Simulation summary

r2SCAN with a full core hole gives an O atom (of a hydroxyl; neighbours Ga at 1.97 Å (which has 5 O), Ga at 1.99 Å (6 O); H at 0.970 Å; 0.97 Å from the defect) at interstitial H (charge +1; as a hydroxyl; nearest metals Ga at 2.5 Å, Ga at 2.5 Å, Ga at 2.7 Å, Ga at 3.3 Å and Ga at 3.5 Å) in amorphous In-Ga oxide (In:Ga = 1:2) (1 eV broadening, energy scale calibrated to ZnO's measured peak) (remark: not checked against measurements; a learned potential made the glass) a σ_peak (O K-edge absorption, 1st of 2 peaks) of 1.97 Mb and a σ_abs at O K-edge peak 2 of 2 of 0.91 Mb.